Relaxed structures from a DFT study of the reaction O-SiCl3* + OH → O-SiCl2(OH)* + Cl (ligand's substitution by a radical; following O-H* + SiCl4 → O-SiCl3* + HCl; the grafted Si is bonded to one O of the surface) on α-cristobalite SiO2(101) with 4.9 single silanols per nm²

They can include metastable forms, forms that only their symmetry keeps from distorting, and reference structures, such as a clean host or a free molecule. Many lattices were held, and may come from another functional. Learned potentials proposed many of the starting structures, and made any amorphous part.

A slab (3 Cl, 16 H, 65 O and 33 Si atoms, net moment 1 μB), relaxed in r2SCAN+rVV10 with the first 40 atoms held:
117
Lattice="12.8567 0 0 -2.0524 12.6918 0 0 0 27.5" pbc="T T F"
H 7.08 2.814 6
H 3.353 5.987 6
H -0.375 9.16 6
H 8.755 12.333 6
H 1.73 0.184 6.474
H 10.859 3.357 6.474
H 7.132 6.53 6.474
H 3.405 9.703 6.474
O 5.86 1.102 7.332
O 2.133 4.275 7.332
O 11.262 7.448 7.332
O 7.535 10.621 7.332
Si 6.589 2.542 7.355
Si 2.862 5.715 7.355
Si -0.866 8.888 7.355
Si 8.264 12.061 7.355
Si 2.254 0.294 7.843
O 9.266 0.518 7.774
Si 11.383 3.467 7.843
O 5.539 3.691 7.774
Si 7.656 6.64 7.843
O 1.812 6.864 7.774
Si 3.929 9.813 7.843
O 10.942 10.037 7.774
O 0 2.816 7.898
O 9.129 5.989 7.898
O 5.402 9.162 7.898
O 1.675 12.335 7.898
Si 5.232 0.017 8.345
O 2.383 1.84 8.29
Si 1.505 3.19 8.345
O 11.512 5.013 8.29
Si 10.634 6.363 8.345
O 7.785 8.186 8.29
Si 6.907 9.536 8.345
O 4.058 11.358 8.29
O 7.806 2.577 8.414
O 4.078 5.75 8.414
O 0.351 8.923 8.414
O 9.48 12.096 8.414
Si 9.108 1.719 8.855
O 10.409 2.677 8.865
Si 5.379 4.893 8.855
O 6.681 5.848 8.866
Si 1.651 8.064 8.854
O 2.951 9.023 8.868
Si 10.775 11.238 8.85
O -0.772 12.187 8.869
O 5.245 0.638 9.84
O 1.526 3.83 9.824
O 10.666 7.011 9.821
O 6.928 10.18 9.823
O 1.463 7.477 10.35
O 10.532 10.667 10.341
O 8.936 1.148 10.356
O 5.193 4.324 10.358
O 0.114 2.136 11.25
O 9.217 5.331 11.22
O 5.464 8.518 11.229
Si 4.608 0.413 11.305
Si 0.867 3.571 11.268
Si 9.994 6.752 11.26
Si 6.258 9.932 11.266
O 1.731 11.705 11.286
O -0.167 4.765 11.609
O 8.967 7.949 11.598
O 5.246 11.139 11.611
O 3.606 1.631 11.657
Si 9.413 1.359 11.893
Si 5.681 4.543 11.889
Si 1.934 7.679 11.887
Si 11.036 10.842 11.868
O -0.351 10.188 12.017
O 10.886 0.748 12.144
O 7.152 3.928 12.13
O 3.411 7.087 12.142
O 9.533 2.927 12.267
O 5.799 6.11 12.261
O 2.035 9.251 12.256
Si 1.172 10.606 12.324
O -1.66 12.397 12.276
O 5.768 0.401 12.429
Si 12.438 1.101 12.389
O 2.035 3.618 12.386
Si 8.7 4.304 12.37
O 11.153 6.771 12.39
Si 4.956 7.482 12.375
O 7.421 9.936 12.39
Si -0.391 5.897 12.75
O 8.354 0.589 12.835
Si 3.36 2.779 12.777
O 0.886 6.889 12.835
Si 8.733 9.065 12.752
O 10.008 10.06 12.84
Si 5.057 12.248 12.786
O 4.636 3.769 12.852
O 8.925 5.009 13.825
O 5.171 8.178 13.834
O 1.32 11.26 13.808
O -0.178 1.783 13.851
H 0.735 1.761 14.176
O 2.969 2.136 14.217
H 9.829 4.96 14.17
O -0.749 5.186 14.171
H 6.08 8.174 14.17
O 8.388 8.339 14.167
O 4.88 11.54 14.228
H -0.362 4.32 14.345
H 8.739 7.45 14.306
H 4.849 10.576 14.262
H 3.563 1.518 14.66
Si 1.306 10.884 15.369
Cl 2.483 9.294 15.731
Cl -0.63 10.488 15.871
Cl 1.965 12.52 16.374
O 0.54 10.041 18.274
H -0.028 10.727 18.668

A slab (3 Cl, 16 H, 65 O and 33 Si atoms, net moment 1 μB), relaxed in r2SCAN+rVV10 with the first 40 atoms held:
117
Lattice="12.8567 0 0 -2.0524 12.6918 0 0 0 27.5" pbc="T T F"
H 7.08 2.814 6
H 3.353 5.987 6
H -0.375 9.16 6
H 8.755 12.333 6
H 1.73 0.184 6.474
H 10.859 3.357 6.474
H 7.132 6.53 6.474
H 3.405 9.703 6.474
O 5.86 1.102 7.332
O 2.133 4.275 7.332
O 11.262 7.448 7.332
O 7.535 10.621 7.332
Si 6.589 2.542 7.355
Si 2.862 5.715 7.355
Si -0.866 8.888 7.355
Si 8.264 12.061 7.355
Si 2.254 0.294 7.843
O 9.266 0.518 7.774
Si 11.383 3.467 7.843
O 5.539 3.691 7.774
Si 7.656 6.64 7.843
O 1.812 6.864 7.774
Si 3.929 9.813 7.843
O 10.942 10.037 7.774
O 0 2.816 7.898
O 9.129 5.989 7.898
O 5.402 9.162 7.898
O 1.675 12.335 7.898
Si 5.232 0.017 8.345
O 2.383 1.84 8.29
Si 1.505 3.19 8.345
O 11.512 5.013 8.29
Si 10.634 6.363 8.345
O 7.785 8.186 8.29
Si 6.907 9.536 8.345
O 4.058 11.358 8.29
O 7.806 2.577 8.414
O 4.078 5.75 8.414
O 0.351 8.923 8.414
O 9.48 12.096 8.414
Si 10.775 11.238 8.85
Si 9.108 1.72 8.854
O 10.409 2.677 8.866
Si 5.379 4.893 8.854
O 6.681 5.848 8.866
Si 1.651 8.064 8.852
O 2.951 9.023 8.868
O -0.772 12.187 8.869
O 5.247 0.638 9.839
O 1.526 3.831 9.823
O 10.668 7.012 9.82
O 6.928 10.181 9.822
O 1.46 7.475 10.347
O 10.529 10.663 10.338
O 8.934 1.149 10.355
O 5.192 4.325 10.357
O 0.115 2.134 11.246
O 9.217 5.329 11.212
O 5.462 8.519 11.227
Si 4.607 0.412 11.303
Si 0.867 3.57 11.267
Si 9.992 6.751 11.255
Si 6.257 9.932 11.264
O 1.726 11.706 11.281
O -0.168 4.763 11.609
O 8.962 7.945 11.59
O 5.245 11.139 11.609
O 3.608 1.632 11.654
Si 9.411 1.361 11.891
Si 5.68 4.545 11.888
Si 1.931 7.679 11.883
Si 11.032 10.837 11.865
O -0.354 10.185 12.011
O 10.884 0.75 12.141
O 7.151 3.931 12.129
O 3.408 7.086 12.136
O 2.034 9.252 12.249
O 9.532 2.929 12.267
O 5.797 6.112 12.262
Si 1.168 10.605 12.318
O -1.666 12.392 12.272
O 5.765 0.397 12.428
Si 12.438 1.099 12.385
O 2.034 3.617 12.385
Si 8.699 4.306 12.366
O 11.149 6.769 12.386
Si 4.952 7.483 12.372
O 7.42 9.933 12.387
Si -0.393 5.898 12.747
Si 8.73 9.058 12.747
O 8.351 0.593 12.832
Si 3.361 2.779 12.774
O 0.883 6.891 12.831
O 10.007 10.051 12.837
Si 5.057 12.248 12.784
O 4.635 3.771 12.852
O -0.175 1.778 13.847
O 8.924 5.018 13.818
O 5.157 8.182 13.83
O 1.313 11.26 13.802
H 0.739 1.761 14.168
O 2.969 2.136 14.214
H 9.826 4.965 14.167
O -0.753 5.192 14.171
H 6.064 8.188 14.171
O 8.384 8.324 14.158
O 4.895 11.542 14.229
H 8.706 7.422 14.279
H 4.817 10.581 14.262
H -0.349 4.338 14.362
H 3.564 1.522 14.662
Si 1.282 10.881 15.364
Cl 2.452 9.285 15.723
Cl -0.656 10.49 15.85
Cl 1.945 12.509 16.38
O 0.482 10.082 18.275
H -0.071 10.806 18.619

A slab (3 Cl, 16 H, 65 O and 33 Si atoms, net moment 1 μB), relaxed in r2SCAN+rVV10 with the first 40 atoms held:
117
Lattice="12.8567 0 0 -2.0524 12.6918 0 0 0 27.5" pbc="T T F"
H 7.08 2.814 6
H 3.353 5.987 6
H -0.375 9.16 6
H 8.755 12.333 6
H 1.73 0.184 6.474
H 10.859 3.357 6.474
H 7.132 6.53 6.474
H 3.405 9.703 6.474
O 5.86 1.102 7.332
O 2.133 4.275 7.332
O 11.262 7.448 7.332
O 7.535 10.621 7.332
Si 6.589 2.542 7.355
Si 2.862 5.715 7.355
Si -0.866 8.888 7.355
Si 8.264 12.061 7.355
Si 2.254 0.294 7.843
O 9.266 0.518 7.774
Si 11.383 3.467 7.843
O 5.539 3.691 7.774
Si 7.656 6.64 7.843
O 1.812 6.864 7.774
Si 3.929 9.813 7.843
O 10.942 10.037 7.774
O 0 2.816 7.898
O 9.129 5.989 7.898
O 5.402 9.162 7.898
O 1.675 12.335 7.898
Si 5.232 0.017 8.345
O 2.383 1.84 8.29
Si 1.505 3.19 8.345
O 11.512 5.013 8.29
Si 10.634 6.363 8.345
O 7.785 8.186 8.29
Si 6.907 9.536 8.345
O 4.058 11.358 8.29
O 7.806 2.577 8.414
O 4.078 5.75 8.414
O 0.351 8.923 8.414
O 9.48 12.096 8.414
Si 1.653 8.066 8.849
Si 10.774 11.237 8.846
Si 9.107 1.718 8.854
O 10.408 2.677 8.865
Si 5.378 4.892 8.854
O 6.682 5.846 8.866
O 2.953 9.024 8.868
O -0.773 12.186 8.87
O 5.264 0.646 9.834
O 1.516 3.827 9.83
O 10.656 7.008 9.822
O 6.943 10.187 9.82
O 8.933 1.135 10.348
O 1.479 7.479 10.346
O 10.528 10.639 10.327
O 5.174 4.321 10.351
O 5.573 8.482 11.248
Si 4.654 0.404 11.307
O 0.156 2.127 11.289
Si 0.91 3.556 11.298
O 9.262 5.312 11.258
Si 10.015 6.74 11.274
Si 6.319 9.92 11.28
O 1.789 11.691 11.277
O 9.002 7.935 11.649
O 5.279 11.096 11.648
O 3.64 1.606 11.673
O -0.119 4.749 11.683
Si 11.098 10.814 11.826
Si 9.453 1.324 11.874
Si 5.721 4.504 11.867
Si 2.016 7.689 11.86
O -0.291 10.143 11.926
O 7.187 3.857 12.021
O 10.926 0.691 12.071
O 3.485 7.073 12.078
O 2.116 9.254 12.241
O -1.597 12.367 12.224
O 9.587 2.889 12.256
O 5.862 6.063 12.265
Si 1.216 10.588 12.297
O 5.822 0.39 12.418
Si 12.467 1.049 12.383
O 2.099 3.615 12.389
Si 8.716 4.244 12.358
O 11.213 6.773 12.365
Si 5.03 7.441 12.372
O 7.506 9.958 12.379
Si -0.315 5.954 12.736
O 8.408 0.558 12.833
Si 3.411 2.758 12.791
O 0.978 6.907 12.832
Si 8.797 9.079 12.781
Si 5.101 12.23 12.801
O 4.697 3.735 12.857
O 10.12 10.024 12.854
O 8.82 4.903 13.838
O 5.189 8.121 13.842
O 1.269 11.219 13.791
O -0.22 1.654 13.876
O 3.022 2.132 14.237
O -0.664 5.332 14.23
H 6.073 8.094 14.234
O 8.44 8.434 14.224
H 0.669 1.651 14.252
H 9.638 4.792 14.334
H 4.816 10.604 14.312
O 4.93 11.559 14.259
H 9.061 7.794 14.603
H 3.596 1.493 14.673
H 0.055 5.063 14.814
H -1.332 10.053 14.854
Si 0.756 10.826 15.274
O -0.848 10.708 15.372
Cl 11.21 7.151 15.606
Cl 1.702 9.12 15.837
Cl 1.29 12.341 16.511

A slab (3 Cl, 16 H, 65 O and 33 Si atoms, net moment 1 μB), relaxed in r2SCAN+rVV10 with the first 40 atoms held:
117
Lattice="12.8567 0 0 -2.0524 12.6918 0 0 0 27.5" pbc="T T F"
H 7.08 2.814 6
H 3.353 5.987 6
H -0.375 9.16 6
H 8.755 12.333 6
H 1.73 0.184 6.474
H 10.859 3.357 6.474
H 7.132 6.53 6.474
H 3.405 9.703 6.474
O 5.86 1.102 7.332
O 2.133 4.275 7.332
O 11.262 7.448 7.332
O 7.535 10.621 7.332
Si 6.589 2.542 7.355
Si 2.862 5.715 7.355
Si -0.866 8.888 7.355
Si 8.264 12.061 7.355
Si 2.254 0.294 7.843
O 9.266 0.518 7.774
Si 11.383 3.467 7.843
O 5.539 3.691 7.774
Si 7.656 6.64 7.843
O 1.812 6.864 7.774
Si 3.929 9.813 7.843
O 10.942 10.037 7.774
O 0 2.816 7.898
O 9.129 5.989 7.898
O 5.402 9.162 7.898
O 1.675 12.335 7.898
Si 5.232 0.017 8.345
O 2.383 1.84 8.29
Si 1.505 3.19 8.345
O 11.512 5.013 8.29
Si 10.634 6.363 8.345
O 7.785 8.186 8.29
Si 6.907 9.536 8.345
O 4.058 11.358 8.29
O 7.806 2.577 8.414
O 4.078 5.75 8.414
O 0.351 8.923 8.414
O 9.48 12.096 8.414
Si 10.773 11.24 8.843
Si 9.103 1.718 8.85
O 10.41 2.67 8.867
Si 5.379 4.894 8.853
O 6.682 5.85 8.865
Si 1.648 8.063 8.852
O 2.951 9.021 8.869
O -0.77 12.184 8.871
O 5.246 0.623 9.845
O 1.573 3.822 9.827
O 10.666 7.005 9.826
O 6.968 10.172 9.824
O 8.886 1.131 10.339
O 1.438 7.478 10.345
O 10.51 10.676 10.334
O 5.205 4.33 10.356
O 0.21 2.102 11.247
Si 4.695 0.392 11.344
Si 0.959 3.536 11.288
O 9.325 5.291 11.272
Si 10.073 6.724 11.299
O 5.56 8.499 11.266
Si 6.367 9.9 11.291
O 1.895 11.648 11.403
O -0.097 4.705 11.635
O 3.661 1.568 11.726
O 9.04 7.902 11.691
O 5.344 11.094 11.655
Si 9.479 1.308 11.835
O -0.266 10.17 11.839
Si -1.739 10.832 11.817
O 10.95 0.65 11.923
Si 5.752 4.526 11.871
Si 1.992 7.612 11.86
O 7.219 3.877 12.04
O 3.482 7.012 11.975
O 9.612 2.863 12.238
Si 12.463 1.059 12.325
O 5.878 6.083 12.285
O 2.094 9.17 12.302
Si 1.225 10.526 12.334
O -1.594 12.37 12.294
O 5.916 0.437 12.4
O 2.13 3.574 12.401
Si 8.759 4.233 12.368
O 11.274 6.749 12.382
Si 4.999 7.433 12.355
O 7.553 9.911 12.389
Si 3.463 2.748 12.815
O 4.719 3.764 12.849
Si -0.303 5.842 12.773
O 1 6.803 12.847
Si 8.863 9.06 12.813
Si 5.16 12.238 12.777
O 8.495 0.526 12.857
O 10.175 10.023 12.86
O -0.292 1.809 13.763
O 8.87 4.853 13.862
O 5.169 8.034 13.854
O 1.165 11.074 13.871
H 4.92 8.95 14.029
H 9.755 5.023 14.209
O -0.642 5.125 14.192
O 4.935 11.423 14.169
O 3.294 2.042 14.263
H -0.402 4.191 14.264
O 8.753 8.482 14.315
H 12.501 1.234 14.544
H 8.02 7.895 14.525
H -1.473 9.686 14.598
H 3.318 2.601 15.042
H 4.682 11.906 14.959
O -0.653 9.446 15.056
Si 0.572 10.457 15.233
Cl 10.266 12.132 15.875
Cl 2.032 9.503 16.249
Cl 0.036 12.094 16.401

A slab (3 Cl, 16 H, 65 O and 33 Si atoms, net moment 1 μB), relaxed in r2SCAN+rVV10 with the first 40 atoms held:
117
Lattice="12.8567 0 0 -2.0524 12.6918 0 0 0 27.5" pbc="T T F"
H 7.08 2.814 6
H 3.353 5.987 6
H -0.375 9.16 6
H 8.755 12.333 6
H 1.73 0.184 6.474
H 10.859 3.357 6.474
H 7.132 6.53 6.474
H 3.405 9.703 6.474
O 5.86 1.102 7.332
O 2.133 4.275 7.332
O 11.262 7.448 7.332
O 7.535 10.621 7.332
Si 6.589 2.542 7.355
Si 2.862 5.715 7.355
Si -0.866 8.888 7.355
Si 8.264 12.061 7.355
Si 2.254 0.294 7.843
O 9.266 0.518 7.774
Si 11.383 3.467 7.843
O 5.539 3.691 7.774
Si 7.656 6.64 7.843
O 1.812 6.864 7.774
Si 3.929 9.813 7.843
O 10.942 10.037 7.774
O 0 2.816 7.898
O 9.129 5.989 7.898
O 5.402 9.162 7.898
O 1.675 12.335 7.898
Si 5.232 0.017 8.345
O 2.383 1.84 8.29
Si 1.505 3.19 8.345
O 11.512 5.013 8.29
Si 10.634 6.363 8.345
O 7.785 8.186 8.29
Si 6.907 9.536 8.345
O 4.058 11.358 8.29
O 7.806 2.577 8.414
O 4.078 5.75 8.414
O 0.351 8.923 8.414
O 9.48 12.096 8.414
Si 10.777 11.241 8.842
Si 9.107 1.719 8.854
O 10.41 2.674 8.867
Si 5.378 4.894 8.856
O 6.682 5.848 8.867
Si 1.647 8.063 8.852
O 2.952 9.019 8.87
O -0.77 12.189 8.87
O 5.254 0.633 9.843
O 1.545 3.826 9.825
O 10.654 7.004 9.826
O 6.955 10.147 9.837
O 1.416 7.486 10.343
O 10.54 10.664 10.328
O 8.926 1.139 10.352
O 5.188 4.331 10.361
O 0.132 2.115 11.227
Si 4.638 0.367 11.309
Si 0.893 3.544 11.269
O 9.253 5.31 11.253
Si 10.025 6.734 11.286
O 5.493 8.486 11.268
Si 6.316 9.88 11.29
O 1.821 11.627 11.279
O -0.143 4.727 11.625
O 5.309 11.099 11.624
O 3.608 1.549 11.692
O 9.003 7.927 11.66
Si 11.087 10.844 11.834
Si 9.443 1.335 11.877
Si 5.697 4.514 11.891
Si 1.945 7.622 11.867
O 3.422 7 11.998
O -0.307 10.165 11.95
O 10.916 0.706 12.084
O 7.171 3.891 12.086
O -1.592 12.396 12.25
O 9.558 2.896 12.27
O 5.794 6.066 12.326
O 2.067 9.183 12.301
Si 1.213 10.544 12.308
O 5.812 0.372 12.425
Si 12.462 1.074 12.358
O 2.06 3.558 12.388
Si 8.711 4.269 12.378
O 11.206 6.744 12.387
Si 4.935 7.433 12.375
O 7.463 9.869 12.428
O 8.404 0.551 12.84
Si 3.384 2.727 12.788
O 4.672 3.699 12.844
Si -0.359 5.855 12.772
O 0.935 6.826 12.845
Si 8.82 9.067 12.8
O 10.057 10.107 12.826
Si 5.103 12.221 12.765
O -0.2 1.746 13.83
O 1.317 11.223 13.784
O 8.852 4.934 13.853
O 5.089 8.052 13.864
H 4.985 9.002 14.004
O 3.027 2.11 14.249
H 9.747 5.041 14.204
O -0.706 5.14 14.19
O 4.919 11.393 14.155
H 0.656 1.601 14.257
H -0.386 4.239 14.321
O 8.764 8.444 14.294
H 8.228 7.658 14.442
H 3.71 1.662 14.758
H 4.491 11.826 14.9
Cl -1.24 8.661 15.245
Si 1.02 11.195 15.35
H -1.151 11.062 15.685
O -0.438 11.715 15.774
Cl 1.4 9.308 16.07
Cl 2.367 12.456 16.238

A slab (3 Cl, 16 H, 65 O and 33 Si atoms, net moment 1 μB), relaxed in r2SCAN+rVV10 with the first 40 atoms held:
117
Lattice="12.8567 0 0 -2.0524 12.6918 0 0 0 27.5" pbc="T T F"
H 7.08 2.814 6
H 3.353 5.987 6
H -0.375 9.16 6
H 8.755 12.333 6
H 1.73 0.184 6.474
H 10.859 3.357 6.474
H 7.132 6.53 6.474
H 3.405 9.703 6.474
O 5.86 1.102 7.332
O 2.133 4.275 7.332
O 11.262 7.448 7.332
O 7.535 10.621 7.332
Si 6.589 2.542 7.355
Si 2.862 5.715 7.355
Si -0.866 8.888 7.355
Si 8.264 12.061 7.355
Si 2.254 0.294 7.843
O 9.266 0.518 7.774
Si 11.383 3.467 7.843
O 5.539 3.691 7.774
Si 7.656 6.64 7.843
O 1.812 6.864 7.774
Si 3.929 9.813 7.843
O 10.942 10.037 7.774
O 0 2.816 7.898
O 9.129 5.989 7.898
O 5.402 9.162 7.898
O 1.675 12.335 7.898
Si 5.232 0.017 8.345
O 2.383 1.84 8.29
Si 1.505 3.19 8.345
O 11.512 5.013 8.29
Si 10.634 6.363 8.345
O 7.785 8.186 8.29
Si 6.907 9.536 8.345
O 4.058 11.358 8.29
O 7.806 2.577 8.414
O 4.078 5.75 8.414
O 0.351 8.923 8.414
O 9.48 12.096 8.414
Si 9.103 1.719 8.847
Si 10.777 11.241 8.848
O 10.409 2.671 8.868
Si 5.379 4.893 8.853
O 6.681 5.85 8.866
Si 1.649 8.064 8.851
O 2.953 9.02 8.87
O -0.77 12.188 8.869
O 5.268 0.64 9.839
O 1.55 3.812 9.833
O 10.647 7.005 9.828
O 6.95 10.165 9.828
O 8.883 1.124 10.332
O 1.434 7.487 10.347
O 10.548 10.683 10.345
O 5.198 4.324 10.353
Si 4.654 0.37 11.304
O 0.141 2.119 11.254
Si 0.924 3.537 11.292
O 9.295 5.298 11.277
Si 10.039 6.735 11.299
O 5.524 8.475 11.252
Si 6.319 9.885 11.28
O 1.828 11.633 11.253
O -0.105 4.73 11.642
O 5.28 11.075 11.628
O 3.632 1.548 11.701
O 9.005 7.912 11.689
Si 9.449 1.306 11.836
Si 5.726 4.501 11.876
Si 1.971 7.633 11.866
Si 11.088 10.843 11.859
O 10.914 0.641 11.961
O 3.45 7.017 12.012
O -0.296 10.18 11.969
O 7.2 3.87 12.055
O 9.588 2.861 12.234
Si 12.427 1.067 12.346
O 5.836 6.058 12.299
O 2.087 9.198 12.29
Si 1.231 10.559 12.292
O -1.616 12.389 12.317
O 5.825 0.35 12.424
O 2.094 3.552 12.406
Si 8.739 4.234 12.373
O 11.239 6.763 12.383
Si 4.978 7.42 12.361
O 7.482 9.902 12.397
O 8.431 0.531 12.832
Si 3.419 2.719 12.812
O 4.701 3.705 12.835
Si -0.33 5.869 12.772
Si 8.81 9.069 12.814
O 10.087 10.061 12.847
Si 5.121 12.211 12.763
O 0.959 6.85 12.852
O 12.527 1.81 13.786
O 1.348 11.252 13.764
O 8.868 4.846 13.868
O 5.183 8.036 13.851
H 4.93 8.952 14.021
H 9.76 4.999 14.207
O -0.68 5.177 14.201
O 4.952 11.417 14.178
O 3.135 2.108 14.282
O 8.669 8.482 14.313
H -0.333 4.29 14.353
H 7.9 7.932 14.494
H -0.09 1.291 14.568
H 3.75 1.471 14.661
H 5.293 11.825 14.978
Si 1.164 11.106 15.339
Cl -0.83 10.594 15.701
Cl 2.293 9.599 16.052
O 1.489 12.492 16.092
H 2.774 0.29 16.431
Cl 0.447 0.296 16.596

A slab (2 Cl, 16 H, 65 O and 33 Si atoms), relaxed in r2SCAN+rVV10 with the first 40 atoms held:
116
Lattice="12.8567 0 0 -2.0524 12.6918 0 0 0 27.5" pbc="T T F"
H 7.08 2.814 6
H 3.353 5.987 6
H -0.375 9.16 6
H 8.755 12.333 6
H 1.73 0.184 6.474
H 10.859 3.357 6.474
H 7.132 6.53 6.474
H 3.405 9.703 6.474
O 5.86 1.102 7.332
O 2.133 4.275 7.332
O 11.262 7.448 7.332
O 7.535 10.621 7.332
Si 6.589 2.542 7.355
Si 2.862 5.715 7.355
Si -0.866 8.888 7.355
Si 8.264 12.061 7.355
Si 2.254 0.294 7.843
O 9.266 0.518 7.774
Si 11.383 3.467 7.843
O 5.539 3.691 7.774
Si 7.656 6.64 7.843
O 1.812 6.864 7.774
Si 3.929 9.813 7.843
O 10.942 10.037 7.774
O 0 2.816 7.898
O 9.129 5.989 7.898
O 5.402 9.162 7.898
O 1.675 12.335 7.898
Si 5.232 0.017 8.345
O 2.383 1.84 8.29
Si 1.505 3.19 8.345
O 11.512 5.013 8.29
Si 10.634 6.363 8.345
O 7.785 8.186 8.29
Si 6.907 9.536 8.345
O 4.058 11.358 8.29
O 7.806 2.577 8.414
O 4.078 5.75 8.414
O 0.351 8.923 8.414
O 9.48 12.096 8.414
Si 10.773 11.237 8.848
Si 9.108 1.72 8.852
O 10.41 2.676 8.865
Si 5.379 4.893 8.854
O 6.681 5.85 8.865
Si 1.651 8.065 8.855
O 2.953 9.022 8.867
O -0.772 12.184 8.87
O 5.242 0.636 9.838
O 1.541 3.819 9.83
O 10.679 7.013 9.818
O 6.924 10.183 9.824
O 10.499 10.659 10.329
O 8.934 1.144 10.351
O 5.2 4.322 10.355
O 1.465 7.487 10.354
O 9.254 5.301 11.198
O 5.5 8.492 11.229
Si 4.614 0.399 11.305
O 0.163 2.098 11.252
Si 0.902 3.54 11.282
Si 10.019 6.728 11.256
Si 6.288 9.906 11.276
O 1.782 11.669 11.307
O -0.146 4.722 11.625
O 8.977 7.909 11.605
O 3.606 1.602 11.672
O 5.265 11.096 11.665
Si 11.051 10.803 11.841
Si 9.451 1.348 11.875
Si 5.704 4.525 11.883
Si 1.948 7.666 11.891
O -0.334 10.142 11.903
O 10.92 0.723 12.098
O 7.18 3.912 12.102
O 3.432 7.075 12.111
O 9.565 2.909 12.269
O 5.819 6.09 12.272
O 2.044 9.229 12.301
Si 1.159 10.574 12.321
O -1.635 12.351 12.271
O 5.807 0.421 12.4
Si 12.472 1.06 12.379
O 2.064 3.59 12.404
Si 8.726 4.285 12.354
O 11.181 6.743 12.381
Si 4.974 7.461 12.372
O 7.462 9.918 12.388
O 8.404 0.567 12.828
Si 3.391 2.752 12.804
O 4.671 3.741 12.843
Si -0.368 5.866 12.753
O 0.914 6.85 12.831
Si 8.762 9.03 12.756
O 10.05 10.008 12.835
Si 5.084 12.267 12.765
O -0.175 1.727 13.849
O 8.943 5.001 13.804
O 5.172 8.167 13.829
O 1.151 11.22 13.798
H 0.701 1.624 14.247
H 9.841 4.943 14.163
O -0.739 5.174 14.18
H 6.068 8.127 14.192
O 8.407 8.308 14.17
O 3.06 2.117 14.253
H 8.73 7.408 14.298
O 4.826 11.642 14.253
H -0.321 4.331 14.389
H 4.908 10.687 14.371
H 3.717 1.559 14.707
H 3.451 12.521 15.166
Si 1.525 11.488 15.332
O 4.599 0.052 15.468
Cl 2.353 9.805 16.107
Cl -0.162 11.993 16.322

A slab (2 Cl, 16 H, 65 O and 33 Si atoms), relaxed in r2SCAN+rVV10 with the first 40 atoms held:
116
Lattice="12.8567 0 0 -2.0524 12.6918 0 0 0 27.5" pbc="T T F"
H 7.08 2.814 6
H 3.353 5.987 6
H -0.375 9.16 6
H 8.755 12.333 6
H 1.73 0.184 6.474
H 10.859 3.357 6.474
H 7.132 6.53 6.474
H 3.405 9.703 6.474
O 5.86 1.102 7.332
O 2.133 4.275 7.332
O 11.262 7.448 7.332
O 7.535 10.621 7.332
Si 6.589 2.542 7.355
Si 2.862 5.715 7.355
Si -0.866 8.888 7.355
Si 8.264 12.061 7.355
Si 2.254 0.294 7.843
O 9.266 0.518 7.774
Si 11.383 3.467 7.843
O 5.539 3.691 7.774
Si 7.656 6.64 7.843
O 1.812 6.864 7.774
Si 3.929 9.813 7.843
O 10.942 10.037 7.774
O 0 2.816 7.898
O 9.129 5.989 7.898
O 5.402 9.162 7.898
O 1.675 12.335 7.898
Si 5.232 0.017 8.345
O 2.383 1.84 8.29
Si 1.505 3.19 8.345
O 11.512 5.013 8.29
Si 10.634 6.363 8.345
O 7.785 8.186 8.29
Si 6.907 9.536 8.345
O 4.058 11.358 8.29
O 7.806 2.577 8.414
O 4.078 5.75 8.414
O 0.351 8.923 8.414
O 9.48 12.096 8.414
Si 9.11 1.722 8.848
Si 1.647 8.064 8.845
O 10.409 2.679 8.863
Si 5.379 4.893 8.854
O 6.679 5.851 8.865
O 2.953 9.017 8.872
Si 10.775 11.238 8.851
O -0.771 12.186 8.868
O 5.26 0.616 9.849
O 1.545 3.835 9.822
O 10.686 7.021 9.814
O 6.899 10.159 9.838
O 8.949 1.146 10.344
O 1.412 7.46 10.325
O 10.532 10.664 10.34
O 5.199 4.323 10.357
O 0.192 2.079 11.219
O 9.225 5.334 11.18
Si 10.018 6.744 11.249
Si 4.65 0.37 11.323
Si 0.908 3.531 11.267
O 5.491 8.521 11.331
Si 6.29 9.936 11.317
O 1.798 11.646 11.316
O -0.161 4.687 11.627
O 8.997 7.937 11.602
O 3.626 1.573 11.67
O 5.297 11.144 11.708
Si 1.927 7.606 11.846
Si 9.468 1.381 11.861
Si 5.708 4.515 11.885
Si 11.071 10.811 11.858
O 3.407 6.989 12.006
O -0.312 10.151 11.954
O 10.933 0.745 12.089
O 7.187 3.91 12.099
O 9.604 2.951 12.221
Si 8.732 4.302 12.335
O 5.812 6.081 12.288
O 2.06 9.165 12.269
Si 1.204 10.536 12.321
O -1.621 12.36 12.288
Si 12.485 1.07 12.365
O 2.079 3.584 12.382
O 11.18 6.727 12.375
Si 4.916 7.419 12.366
O 7.486 9.931 12.402
O 5.8 0.38 12.454
Si -0.381 5.836 12.75
O 8.41 0.656 12.821
Si 3.397 2.735 12.778
O 4.679 3.718 12.846
O 0.914 6.806 12.818
Si 8.782 9.041 12.771
O 10.07 10.021 12.849
Si 5.13 12.301 12.848
O -0.154 1.777 13.818
O 8.945 5.013 13.789
O 1.331 11.113 13.839
O 4.904 8.037 13.885
H 0.739 1.714 14.187
O 3.018 2.1 14.228
H 9.84 4.948 14.156
O -0.747 5.149 14.18
O 8.456 8.306 14.18
H 8.73 7.385 14.272
H 5.763 8.231 14.285
O 5.11 11.743 14.348
H -0.384 4.271 14.353
H 3.621 1.481 14.651
H 3.604 9.095 14.726
H 4.463 11.089 14.663
O 3.298 9.887 15.21
Si 1.772 10.428 15.238
Cl 0.477 8.942 15.698
Cl 1.728 11.903 16.623
